Computed values

With HSE, we obtain for YSc2In2N5 (Amm2, #38) (remark: doubtful: it includes the strain energy of another functional's geometry) a total-energy difference E − E(ordered I4mm) of -0.002 meV/atom.